TaFePt2 (P4/mmm), Mo substituting for Fe, 1 in 8 by PET-OMat-S (machine-learned potential) → substitution energy 0.16 eV
trigonal TiSi2C3 (P3m1, No. 156), Ti-site Hf, 1-in-9 replacement by PBEsol → substitution energy 0.37 eV